Simulation summary

| compound | symmetry | functional | remark | heat of formation [eV/atom] | experiment |
|---|---|---|---|---|---|
| rhombohedral GeC (germanium carbide) | R3m, rhombohedral | r²SCAN | - | 0.31 | - |
| Sc3GaAl3P7 | R3m | r²SCAN | - | -0.84 | - |
| hexagonal Al1 Ti1 Zn1 | P6_3/mmc, hexagonal | PBEsol | - | -0.33 | - |
| cubic Ba1 Bi1 Na1 Zn1 | F-43m, cubic | r²SCAN | - | -0.51 | - |
| tetragonal Co1 Mn3 Ni1 Pt1 | P4mm, tetragonal | AM05 | - | -0.03 | - |
| tetragonal PbO2 (plumbic oxide) | I4_1/amd, tetragonal | LDA | doubtful: it includes the strain energy of another functional's geometry | -1.07 | PbO2 (rutile, P42/mnm): formation enthalpy -277 kJ/mol (298 K) |
| rhombohedral ordered Sn0.5Ge1.5O3 | R3, rhombohedral | optPBE-vdW | - | -1.56 | - |
| ScCsTe2O8 | P-3m1 | GAM | - | -1.45 | - |
| orthorhombic Ag1 In2 Ni2 Pd1 | Amm2, orthorhombic | HSE06 | doubtful: it includes the strain energy of another functional's geometry | -0.11 | - |
| tetragonal Ag4 Ba2 In1 Sn3 | P-4m2, tetragonal | r²SCAN | - | -0.41 | - |
| orthorhombic Cs2 Ni1 Rh2 S4 | Cmme, orthorhombic | r²SCAN | - | -0.86 | - |
| WGaP | C2 | WC | doubtful: it includes the strain energy of another functional's geometry | -0.10 | - |
| trigonal Ba2 F6 Ni1 | P-3m1, trigonal | PBEsol | - | -3.15 | - |
| monoclinic I6 Pb5 Te2 | C2/m, monoclinic | r2SCAN+rVV10 | - | -0.79 | - |
| tetragonal As2 Li1 Ni2 | I4/mmm, tetragonal | AM05 | - | -0.39 | - |
| 1T-palladium disulfide | - | rev-vdW-DF2 | - | -0.34 | PdS2 (Pbca): formation enthalpy -81.2 kJ/mol (298 K) |
| tetragonal Fe3 Ni12 Pd1 | P4/mmm, tetragonal | PET-OMat-S (machine-learned potential) | - | -0.06 | - |
| monoclinic Ca1 Ni5 Se6 | C2/m, monoclinic | PBEsol | - | -0.45 | - |
| monoclinic Cu2 Pb1 S2 Se1 | Cc, monoclinic | AM05 | doubtful: it includes the strain energy of another functional's geometry | -0.19 | - |
| cubic Cd1 Cu7 | Fm-3m, cubic | SevenNet-0 (machine-learned potential) | - | 0.09 | - |
| GeP4S7 | P-3m1 | rev-vdW-DF2 | - | -0.11 | - |
| Al6MoO12 | R-3 | HSE06 | - | -2.73 | - |
| Sn2As2Se | R-3m | r2SCAN+D3(BJ) | - | 0.10 | - |
| rhombohedral ordered In0.25Al0.75Sb0.5As0.5 | R3m, rhombohedral | PBEsol | - | -0.18 | - |
| monoclinic Bi2 Ge2 Se5 | Cm, monoclinic | MACE-MPA-0 (machine-learned potential) | - | -0.28 | - |
| tetragonal ordered Cs1.5Rb0.5O | P-4m2, tetragonal | HSE06 | doubtful | -0.82 | - |
| hexagonal Br1 H1 O1 Sr1 | P6_3mc, hexagonal | LDA | doubtful: it includes the strain energy of another functional's geometry | -2.28 | - |
| rhombohedral Hg1 Pb3 S5 Zn1 | R3m, rhombohedral | r²SCAN | - | -0.46 | - |
| triclinic Au1 Cl1 I2 K4 | P-1, triclinic | r²SCAN | - | -1.50 | - |
| orthorhombic ordered Sr0.5Ca0.5Se2 | Imma, orthorhombic | SevenNet-l3i5 (machine-learned potential) | - | -1.29 | - |
| rhombohedral Ag1 Pd3 Sb6 Sn2 | R-3, rhombohedral | BEEF-vdW | - | -0.15 | - |
| rhombohedral N1 Y5 | R-3m, rhombohedral | LDA | doubtful: it includes the strain energy of another functional's geometry | -0.71 | - |